DFT results

PET-MAD-S 1.6 (machine-learned potential) gives orthorhombic Zn$_4$Se$_3$Te (Pmm2) a modulus of rigidity (Hill average) of 28.37 GPa, a Young's modulus (Voigt–Reuss–Hill average) of 72.83 GPa, a Poisson's ratio (Voigt–Reuss–Hill average) of 0.284, a polycrystalline longitudinal sound velocity of 4.174 km/s, a transverse elastic wave velocity in the polycrystal of 2.294 km/s and a Debye temperature (elastic) of 263.5 K.

PET-OMat-S (machine-learned potential) gives awaruite (Ni$_3$Fe) a modulus of rigidity (Hill average) of 95.16 GPa, a Young's modulus (Voigt–Reuss–Hill average) of 238.5 GPa, a second-order elastic constant C$_{11}$ of 237.9 GPa, a second-order elastic constant C$_{12}$ of 122.8 GPa and a second-order elastic constant C$_{44}$ of 133.3 GPa. Experimentally, it has a C11 of 246 GPa (298 K), a C12 of 148 GPa (298 K) and a C44 of 124 GPa (298 K).